Computed values

We ran MACE-MPA-0 (machine-learned potential) on HfCoGa5 (#123) and found that its formation energy per atom is -0.38 eV/atom. We ran GGA-PBEsol on SnSiO4 (Cmmm) (-0.5% biaxial strain in the (010) plane) (remark: without LO-TO splitting) and found that its highest-frequency Γ mode without LO–TO splitting is 838 cm-1. We ran PBEsol+D3(BJ) on AlB3Sb2P2 (Pmm2) and found that its calculated bandgap is 0.00 eV. We ran MS2 on Cs2CdSe2O6 (#166) (+1.5% isotropic strain within the (10-10) plane) (remark: doubtful) and found that its hole conductivity effective mass (directional harmonic mean) is 2.223 m₀. When hcp Cu (P63/mmc) is calculated with r²SCAN, the near-Fermi-level density of states (DOS, window half-width ≈ 0.2 eV) is 0.308 states/eV per atom and the average vF is 10.11 10⁵ m/s. When Cd3ZnS3Se (Imm2) is calculated with Stillinger-Weber (force field), the K0 is 65 GPa. We ran GGA-PBEsol on ZrMoSiGe (#123) and found that its near-Fermi-level density of states (DOS, window half-width ≈ 0.2 eV) is 0.699 states/eV per atom. When ordered Ge1.5Si1.5N4 (#6) (-2.25% axial strain in the [010] direction) is calculated with PET-MAD-S 1.6 (machine-learned potential), the volume is 11.2 A^3/atom.